DFT results

Ca2O6RhSc [#14]
functional: r²SCAN
elastic constant (C46): 1.3 GPa

BiCu2O7Sr2Y [#46]
functional: HSE
sizes of the largest moments within atomic spheres (Cu): 0.68 μB

CoNb2O9Sr3 [#12]
functional: r2SCAN+U shifted to the HSE06 gap
onset of direct absorption at 1 per μm: 3.41 eV
computed onset above band gap: 0.40 eV
onset of direct absorption at 10 per μm: 3.82 eV
direct absorption at 589 nm: 0.00 per μm
efficiency of an ideal solar cell 0.5 μm thick by direct absorption: 1.6 %

AuBaPZn2 [#107]
functional: r²SCAN
absorption of a small sphere in water (400 to 700 nm): 12 μm²/μm³
absorption of a small sphere in water (700 to 1350 nm): 10 μm²/μm³

CuPSe4Tl2 [#82]
functional: r2SCAN+rVV10
computed least direct gap: 1.11 eV
computed band gap with spin-orbit coupling: 0.86 eV

CuAl3 [Pnma]
functional: r²SCAN
nearest neighbours (Cu–Al): 2.48 Å

EuO8P2Sn [#12]
functional: HSE
computed least direct gap: 2.02 eV

Ca3F3N [#221]
functional: HSE
computed band gap: 3.4 eV

Mn5NaSe8 [#8]
functional: r²SCAN
volume: 22 Å³/atom

Gd2Ge5Ru3 [#72]
functional: r²SCAN
log moment slope with log volume: 0.05
hydrostatic bulk modulus: 145 GPa

Mn4Ta3V [#123]
functional: r²SCAN
absorption of a small sphere in water (400 to 700 nm): 8.9 μm²/μm³
absorption of a small sphere in water (700 to 1350 nm): 3.7 μm²/μm³

Rb4S4V [#137]
functional: r2SCAN+rVV10
quadrupole coupling size (V): 8.04 MHz
highest NQR line (V): 1.72 MHz
field gradient Vzz (S): 2.41 ×10²¹ V/m²
field gradient's asymmetry (S): 0.64
quadrupole coupling size (S): 4.05 MHz
highest NQR line (S): 2.16 MHz

N4PtTi6 [#63]
functional: r²SCAN
permittivity at 633 nm (ε1): -4.4
permittivity at 633 nm (ε2): 17

C15H9NO2 [#2]
functional: HSE
computed band gap: 1.6 eV

YbZn11 [#141]
functional: r²SCAN
resistivity times mean free path along worst axis: 28.3 ×10⁻¹⁶ Ω m²

La5Au3Al17 [I4mm]
functional: r²SCAN
shear modulus: 47.6 GPa
Young's modulus: 120 GPa
Poisson ratio: 0.26
density: 5.52 g/cm³
hydrostatic bulk modulus: 83.3 GPa
universal anisotropy index: 0.26

Yb4Ni2C5 [Pmm2]
functional: r²SCAN
volume: 14 Å³/atom

CuF5Pb [#15]
functional: r2SCAN shifted to the HSE06 gap
refractive index at 589 nm (nearly perpendicular to the bc plane): 2.55
refractive index at 589 nm (at 5° from c): 2.20
refractive index at 589 nm (along b): 2.26

Cs2GdS4Tm [#164]
functional: r2SCAN+rVV10
energy of formation: -2.2 eV/atom

Ba2Se5Te2 [#74]
functional: r2SCAN+rVV10
band centre from the Fermi level (filled shells, Se 4p): -2.54 eV

Mg2GeSe4 [I-42m]
functional: r2SCAN+rVV10 shifted to the HSE06 gap
onset of direct absorption at 1 per μm: 3.45 eV
computed onset above band gap: 0.83 eV
onset of direct absorption at 10 per μm: 3.75 eV
direct absorption at 589 nm: 0.00 per μm
efficiency of an ideal solar cell 0.5 μm thick by direct absorption: 1.2 %

KBaAs [P63/mmc]
functional: r2SCAN+rVV10
electrons per atom (filled shells, K 3p): 6.0
band centre from the valence band top (filled shells, K 3p): -15.66 eV
electrons per atom (filled shells, Ba 5p): 6.0
band centre from the valence band top (filled shells, Ba 5p): -13.59 eV
electrons per atom (filled shells, As 4s): 1.8
band centre from the valence band top (filled shells, As 4s): -9.22 eV

Ag8S6Ti [#31]
functional: r²SCAN
nearest neighbours (Ti–S): 2.28 Å
nearest neighbours (Ag–S): 2.43 Å

La6PSe5 [#12]
functional: r2SCAN+rVV10
interband ε2 (0.5 eV): 27
interband ε2 (0.75 eV): 6.6
interband ε2 (1 eV): 3.1
interband ε2 (1.25 eV): 1.8
interband ε2 (1.5 eV): 1.5
interband ε2 (2 eV): 1.7